SrMg2Cu9 (P63/mmc); r²SCAN; volume: 14.8 Å³/atom